First-principles data

FO4PV (#2), neutral Va_P, 28-atom supercell, referenced to the pure elements by HSE (remark: doubtful: it includes the strain energy of another functional's geometry) → defect formation enthalpy ΔHf 10.17 eV
LiF2H (P63/mmc), neutral H interstitial, 32-atom cell, from the pure elements by BLYP (remark: doubtful: it includes the strain energy of another functional's geometry) → defect formation enthalpy ΔHf 3.37 eV
As3In6P2Sb (#1), neutral As_In (site 6 of 6), 24-atom supercell, referenced to the pure elements by BEEF-vdW (remark: doubtful: it includes the strain energy of another functional's geometry) → defect formation enthalpy ΔHf 1.43 eV
BaPd2Al9 (P6/mmm), neutral Al vacancy (2-fold site), 24-atom cell, from the pure elements by SevenNet-0 (machine-learned potential) → defect formation enthalpy ΔHf 0.76 eV
Ca5Mg (#187), neutral v_Ca (site 2 of 3), 24-site supercell, μ_Mg at the Mg-rich limit by r²SCAN → defect formation enthalpy ΔHf 0.64 eV
AgCaSi2Zn (#119), neutral Si_Zn, 25-atom supercell, referenced to the pure elements by PET-OMat-S (machine-learned potential) → defect formation enthalpy ΔHf 0.95 eV
Ge4Si4Ti3V (#5), neutral Va_Ge (next to 3 Ge, 2 Si, 2 Ti and 3 V), 36-atom supercell, referenced to the pure elements by r2SCAN+SOC (remark: doubtful: it includes the strain energy of another functional's geometry) → defect formation enthalpy ΔHf 1.53 eV
ScPd5S (P4/mmm), neutral Pd vacancy (11-fold site), 28-atom cell, from the pure elements by PET-OMAD-S (machine-learned potential) → defect formation enthalpy ΔHf 1.24 eV
O8Ti4V (#12), neutral Va_Ti (site 1 of 3), 26-atom supercell, referenced to the pure elements by GGA-PBEsol → defect formation enthalpy ΔHf 3.49 eV
Cu4Pd (#12), neutral v_Pd, 30-site supercell, μ_Pd at the Pd-rich limit by SevenNet-l3i5 (machine-learned potential) → defect formation enthalpy ΔHf 1.63 eV
AlMg3Pd12 (#123), neutral v_Mg (site 1 of 2), 32-atom supercell, referenced to the pure elements by PET-OMat-S (machine-learned potential) → defect formation enthalpy ΔHf 3.07 eV
Ga5InP6 (#3), neutral In_Ga (site 1 of 3), 24-atom supercell, referenced to the pure elements by SOGGA → defect formation enthalpy ΔHf 0.62 eV